Mg substituting for Al at the Σ3 (112)[1-10] symmetric tilt grain boundary in CsCl-type RuAl (substituting on the most open Al site, one solute atom per 0.87 nm²) was studied in DFT-r2SCAN (remark: not checked against measurements; the host has moments that may be an artifact), where its ΔE_seg from a substitutional site in bulk RuAl (negative = attractive) equals -0.31 eV.